DFT results

We ran PBEsol + non-self-consistent spin-orbit coupling on rescaled r²SCAN geometries on a free-standing (111) slab, 3.03 nm thick, of AlOs (Pm-3m) (conduction along [10-1] at 300 K, 35 layers of atoms, each face ending in aluminum) (remark: not checked against measurements) and found that its ballistic conductance per unit width at E − E_F = -0.2 eV is 33.6 G₀/nm, its ballistic conductance per unit width at E − E_F = -0.1 eV is 32.5 G₀/nm, its ballistic conductance per unit width at E − E_F = +0.1 eV is 27.6 G₀/nm and its ballistic conductance per unit width at E − E_F = +0.2 eV is 26.9 G₀/nm.
When a 3-atom Ru cluster on Ge(100)-(2×1), with one H on each dimer atom (lowest form found, including any reaction with the surface) is calculated with r²SCAN+rVV10 (remark: it reacts with the surface, and a lower structure may well be missing), the total Bader charge of the cluster is -0.85 e and the cluster–substrate binding energy excluding the relaxation of the detached cluster (positive = bound) is 12.17 eV.
When the reaction B-C + CH3OH → B-OCH3 + H-C of one molecule with one B-C bond in amorphous SiBCN with 8% H (modelled as Si28B24N54C8H10) (at one 1.53 Å bond picked for a low transition state, with the attacked B bonded to 2 N and 1 C, and the leaving C to 2 B and 2 Si at angles of 86°, 113° and 129° to the bond) is calculated with r²SCAN+rVV10 (remark: the glass is a bond-switching model; this glass's gap and easiest reactions may be those of defects), the ΔZPE of the pre-reaction complex (vs. free molecule + bare glass) is 0.05 eV, the zero-point correction to E_TS, with the free gas and the empty glass as reference is -0.07 eV and the zero-point energy correction to the reaction energy (relative to the free gas and the empty glass) is 0.09 eV.
When Au on In's site in ZnInGaO4 (R3m) (ordered model, charge +2, no free-carrier scattering, 1e20 defects/cm³) is calculated with r²SCAN + T-matrix and Boltzmann transport (remark: this method missed its lab check on dopants that give free carriers; the defect's scattering is probably a little low; the change in the bonds probably reaches beyond the atoms calculated; the real, disordered material conducts heat much less well), the lattice contribution to the thermal conductivity in the c direction at 300 K is 15.0 W/(m K).